DFT results

We ran DFT-PBE on C2 Nb1 Ta1 [#123] (on the lattice of TaNbN2) and found that its mean nearest-neighbour distance is 2.206 Å and its mean distance d_avg of the 6 nearest atoms from the C site is 2.210 Å.

When Mn1 Se1 [#166] (+2% biaxial strain in the (0001) plane, other dimensions held) is calculated with DFT-PBE, the mean nearest-neighbour distance is 2.733 Å, the shortest center-to-vertex distance in the Mn coordination polyhedron is 2.733 Å and the maximum distance from Mn to its first-shell neighbors is 2.733 Å.

We ran DFT-PBE on Ni3 Pd1 Si4 [#6] (+2% biaxial strain in the (100) plane, other dimensions held) and found that its mean nearest-neighbour distance is 2.346 Å, its shortest center-to-vertex distance in the Si coordination polyhedron is 2.283 Å and its maximum distance from Si to its first-shell neighbors is 2.814 Å.

We ran DFT-PBE on Ag1 Li2 Tl1 [#225] (on the lattice of Li2AgSn) and found that its mean nearest-neighbour distance is 2.827 Å and its mean distance d_avg of the 8 nearest atoms from the Tl site is 2.827 Å.